Simulation summary

formula; symmetry; theory; result
SrMgAu; P4/nmm; DFT-r2SCAN; (ρλ)_max (worst transport axis) 25.1 ×10⁻¹⁶ Ω m²
Y2Zn16In; R3m; DFT-r2SCAN; (ρλ)_max (worst transport axis) 22.5 ×10⁻¹⁶ Ω m²
Rh3Al16; Ccce; DFT-r2SCAN; (ρλ)_max (worst transport axis) 48.2 ×10⁻¹⁶ Ω m²
Ag2Sb; C2/m; DFT-r2SCAN; (ρλ)_max (worst transport axis) 22.6 ×10⁻¹⁶ Ω m²
LaFeB; P4/nmm; r2SCAN+rVV10; (ρλ)_max (worst transport axis) 323 ×10⁻¹⁶ Ω m²
Sc4Co3Ir; Pmmm; DFT-r2SCAN; (ρλ)_max (worst transport axis) 32.4 ×10⁻¹⁶ Ω m²
CaMg11Al; C2/m; DFT-r2SCAN; (ρλ)_max (worst transport axis) 18.6 ×10⁻¹⁶ Ω m²
Sr2LaPd; Cmcm; DFT-r2SCAN; "(ρλ)_max (worst transport axis) 40.3 ×10⁻¹⁶ Ω m²; spin polarisation of the current -10 %"
CuZnGa4; I4/mcm; DFT-r2SCAN; (ρλ)_max (worst transport axis) 13.7 ×10⁻¹⁶ Ω m²
Ir2NbGa; I4/mmm; DFT-r2SCAN; (ρλ)_max (worst transport axis) 44.2 ×10⁻¹⁶ Ω m²
RuRh2Ga3; P-3m1; DFT-r2SCAN; (ρλ)_max (worst transport axis) 21.0 ×10⁻¹⁶ Ω m²
Sr3RhBi3; C2/m; r2SCAN+rVV10; (ρλ)_max (worst transport axis) 115 ×10⁻¹⁶ Ω m²
Ni8Si2Sb; C2/m; DFT-r2SCAN; (ρλ)_max (worst transport axis) 19.1 ×10⁻¹⁶ Ω m²
Au4GaGe; P2/m; DFT-r2SCAN; (ρλ)_max (worst transport axis) 15.3 ×10⁻¹⁶ Ω m²
Y2AsSe; R-3m; DFT-r2SCAN; (ρλ)_max (worst transport axis) 19.0 ×10⁻¹⁶ Ω m²
Zr6In5Sn; Immm; DFT-r2SCAN; (ρλ)_max (worst transport axis) 22.8 ×10⁻¹⁶ Ω m²
Ir2Al5; Cccm; DFT-r2SCAN; (ρλ)_max (worst transport axis) 39.3 ×10⁻¹⁶ Ω m²
Ti4V2Ga3C3; C2/c; DFT-r2SCAN; (ρλ)_max (worst transport axis) 29.8 ×10⁻¹⁶ Ω m²
Zr2FePdCu2In2; P-4m2; DFT-r2SCAN; (ρλ)_max (worst transport axis) 18.9 ×10⁻¹⁶ Ω m²
KCuScS3; P21/m; DFT-r2SCAN; (ρλ)_max (worst transport axis) 157 ×10⁻¹⁶ Ω m²
Ta2PdTe5; Cmcm; r2SCAN+rVV10; (ρλ)_max (worst transport axis) 407 ×10⁻¹⁶ Ω m²
In4Ga5Sn2; P2/m; DFT-r2SCAN; (ρλ)_max (worst transport axis) 12.6 ×10⁻¹⁶ Ω m²
La6Ir3Ge; P21/m; DFT-r2SCAN; (ρλ)_max (worst transport axis) 57.8 ×10⁻¹⁶ Ω m²
Hf3Ni4Si2; P-62m; DFT-r2SCAN; (ρλ)_max (worst transport axis) 28.6 ×10⁻¹⁶ Ω m²
Ag2Au9Ga4; P-3m1; DFT-r2SCAN; (ρλ)_max (worst transport axis) 20.4 ×10⁻¹⁶ Ω m²
Ba3Cu3Si2; R-3m; DFT-r2SCAN; (ρλ)_max (worst transport axis) 28.7 ×10⁻¹⁶ Ω m²
Rh2PdIn4; I4/mmm; DFT-r2SCAN; (ρλ)_max (worst transport axis) 19.1 ×10⁻¹⁶ Ω m²
SrPt2Ge2; I4/mmm; DFT-r2SCAN; (ρλ)_max (worst transport axis) 38.5 ×10⁻¹⁶ Ω m²
Y6RhPd2; P21/c; DFT-r2SCAN; (ρλ)_max (worst transport axis) 47.2 ×10⁻¹⁶ Ω m²
Mg2NiRhSb2; Ibam; DFT-r2SCAN; (ρλ)_max (worst transport axis) 22.6 ×10⁻¹⁶ Ω m²
MnPd4; I4/m; DFT-r2SCAN; (ρλ)_max (worst transport axis) 16.2 ×10⁻¹⁶ Ω m²
Pt7Ag3; Amm2; DFT-r2SCAN; (ρλ)_max (worst transport axis) 20.5 ×10⁻¹⁶ Ω m²